Calculated properties

We ran r2SCAN on GaZr4N3 (P63/mmc, No. 194) and found that its shear modulus is 120 GPa, its Young's modulus is 298 GPa, its Poisson ratio is 0.24, its density is 7.03 g/cm³, its hydrostatic bulk modulus is 194 GPa and its universal anisotropy index is 0.07.
When RhIr2Ga3 (P4/mmm, No. 123) is calculated with r2SCAN, the shear modulus is 75.4 GPa, the Young's modulus is 204 GPa, the Poisson ratio is 0.35, the density is 14 g/cm³, the hydrostatic bulk modulus is 234 GPa and the universal anisotropy index is 0.00.